compound  symmetry  case  method  remark  result
loss of one F atom from adsorbed MoF3 to the surface, forming MoF2* and F*, on Si-terminated Mo5Si3(110)  -  -  optB88-vdW//rev-vdW-DF2  this method puts whole depositions too far uphill  ΔE of reaction with adsorbates at infinite separation -0.32 eV
Mg2Ni3Si Laves phase  -  -  r²SCAN  not checked against measurements  G/A (ballistic) across (0001) 0.677 ×10¹⁵ S/m²; G/A (ballistic) across (10-10) 0.343 ×10¹⁵ S/m²; G/A (ballistic) across (11-20) 0.336 ×10¹⁵ S/m²; G/A (ballistic) across (10-11) 0.361 ×10¹⁵ S/m²; orientation-averaged ballistic conductance per unit area 0.461 ×10¹⁵ S/m²
V_O near the a-SiO2/a-InGaZnO4 interface, model 2  -  4.4 Å from interface 2 in a-InGaZnO4, coordinated by 1 Ga, 1 In and 1 Zn  HISS  one site in one model; one charge is only metastable; the glass itself may hold the carrier; the defect moves or rebonds away from this site; not converged with the cell's size; a lower structure may be missing; the same calculation in HSE06 missed its lab check  (+2/0) charge transition level above the a-InGaZnO4 VBM 3.97 eV
clean W(110)  -  reaction [C4H10O3P]H* + Hf(NMe2)4 → [C4H10O3P]Hf(NMe2)3* + HNMe2 (Hf(NMe2)4 = tetrakis(dimethylamido)hafnium) at a full inhibitor layer of butylphosphonic acid (bound by BuPO3H2 → PC4H10O3* + ½ H2; 5.4 per nm²), less one molecule per cell,, 1.48 nm² supercell  r2SCAN+rVV10  not checked against measurements; the reference layer relaxed to a lower form  apparent barrier (transition state vs. separated reactants) 0.76 eV; energy barrier with respect to the adsorbed state 1.48 eV
multilayer WSe2 (layers: 5, stacking: AbA CaC AcA CbC BcB)  -  stacking listed bottom to top, anions in uppercase  LDA  not checked against measurements  lattice constant (fixed at the monolayer value) 3.252 Å; electrostatic potential jump from the vacuum below to the vacuum above 1.1 mV; out-of-plane dipole moment per unit area P_2D (positive upward) 0.010 pC/m
cubic AlAs  -  Fe substituting for Al (Fe_Al), charge state 0, 5 unpaired spins, defect concentration 1e20 cm⁻³  r2SCAN + T-matrix and Boltzmann transport  this method missed its lab check; leaves out scattering by the defect's spin or reorientation  lattice contribution to the thermal conductivity at 200 K 77.7 W/(m·K); lattice contribution to the thermal conductivity at 400 K 42.5 W/(m·K); lattice contribution to the thermal conductivity at 600 K 29.1 W/(m·K)
a-InGaZnO4 (cooling rate 3 K/ps)  -  O atom (bonded to 2 Ga and 2 Zn; 3.70 Å from the defect) at interstitial H (charge +1; as a hydroxyl; nearest metals In at 2.3 Å, Zn at 2.4 Å, Zn at 2.4 Å, Ga at 2.7 Å and In at 2.8 Å)  r²SCAN  such values missed their lab check; a learned potential made the glass; includes a lasting rearrangement of the glass  ¹⁷O NMR quadrupolar coupling parameter C_Q 5.99 MHz; electric field gradient asymmetry parameter 0.40
bond scission in SiHCl* yielding SiCl* + H* on Si-terminated TiSi(210) (axes chosen so that b < c < a)  -  -  optB88-vdW//rev-vdW-DF2  the same calculation in rev-vdW-DF2 missed its lab check  activation barrier relative to the adsorbed reactant 0.74 eV
clean Mo(110)  -  butyltrihydroxysilane adsorbed, 1.12 nm² supercell  optB88-vdW//r2SCAN+rVV10  not checked against measurements  molecular E_ads, negative for exothermic adsorption -1.74 eV
aqueous-phase rupture of the Si–O linkage by HF in gallium silicate modeled as the cluster Si(OH)3-OGa(OH)2(H2O)  -  3 extra explicit H2O, [etchant] = 1 M, associative pathway  r2SCAN-D4/SMD//B3LYP-D4  this method missed its lab check; the metal has fewer neighbors than in many solids, so may react far more easily than its film; the metal may hold too few waters; forms with a further bridge, which can be much lower, were left out  activation free energy at 25 °C (largest rise from the reactants or any earlier minimum) 44.8 kJ/mol; log10 of the Eyring rate constant per bond (s⁻¹) at 25 °C and 1 M etchant 5.0
Al(N(CH3)2)2Cl(ads) on aluminum-terminated γ-TiAl(110)  -  -  optB88-vdW//rev-vdW-DF2  the same calculation in rev-vdW-DF2 missed its lab check on binding energies  free energy of adsorption with harmonic vibrational contributions at 200 °C and 10 Pa -1.29 eV; free energy of adsorption with harmonic vibrational contributions at 300 °C and 10 Pa -0.97 eV; free energy of adsorption with harmonic vibrational contributions at 400 °C and 10 Pa -0.66 eV
unsupported 8-cation-layer Hf0.5Zr0.5O2 (110) slab cleaved from the tetragonal P42/nmc phase  -  indexing cell 3.6 × 3.6 × 5.2 Å, alternate-plane Hf/Zr order, substitution per face: 2 × (2 F for one O) per 26 Å²  r2SCAN+rVV10  not checked against measurements; it may have no barrier to the lower form; only metastable  average bond distance in metal layer 1 counting from the face with the higher vacuum energy 2.095 Å; average bond distance in metal layer 2 counting from the face with the higher vacuum energy 2.138 Å; average bond distance in metal layer 3 counting from the face with the higher vacuum energy 2.130 Å; average bond distance in metal layer 4 counting from the face with the higher vacuum energy 2.131 Å; average bond distance in metal layer 5 counting from the face with the higher vacuum energy 2.150 Å; average bond distance in metal layer 6 counting from the face with the higher vacuum energy 2.150 Å
hydroxylated monoclinic HfO2(-111) slab carrying 2.3 bridging and 2.3 terminal OH groups per square nanometer  -  band of the bend of OH bonded to two Hf (the 4th highest in wavenumber of 4 such; one mode per cell) at the reacting site after the step O-H* + SiMe3(NMe2) → O-SiMe3* + HNMe2, cell area 1.3 nm²  GGA-PBEsol  not checked against measurements; the product may have lower forms; rough, from few k-points  IR band intensity per simulation cell (sum over both field directions parallel to the surface) 120 km/mol
a-InZnO (In:Zn = 1:3)  -  O atom (neighbours Zn at 1.88 Å (which has 4 O), Zn at 1.98 Å (4 O), Zn at 2.05 Å (4 O), In at 2.28 Å (6 O)), sample 3, generated by quenching, no defect introduced, smeared by 1 eV, energy axis anchored to the peak position measured for ZnO  LAK with a full core hole on r2SCAN geometries  not checked against measurements; a learned potential made the glass  O K-edge absorption cross section at the 1st of 3 peaks 0.79 Mb; O K-edge absorption cross section at the 2nd of 3 peaks 0.86 Mb; O K-edge XAS peak height (absolute cross section, 3rd of 3 peaks) 0.40 Mb
SrNi2Ge  P6_3/mmc, hexagonal  r2SCAN-relaxed structure  r2SCAN + spin-orbit coupling + Boltzmann transport with a constant mean free path  the same calculation in r2SCAN missed its lab check; so anisotropic that a polycrystal's value can lie far from the mean  low-field Hall coefficient R0 for H ∥ a at T = 295 K -1.71 ×10⁻¹⁰ m³/C; low-field ordinary Hall coefficient RH at 295 K for B ∥ c 0.432 ×10⁻¹⁰ m³/C; orientationally averaged weak-field ordinary Hall coefficient at 295 K -0.997 ×10⁻¹⁰ m³/C
dissociative electron attachment to gas-phase SiF2Cl yielding F⁻ and SiFCl  -  -  B2GP-PLYP-D3(BJ)//ωB97X-D3(BJ)  not checked against measurements  thermodynamic threshold (T = 0 K) 1.25 eV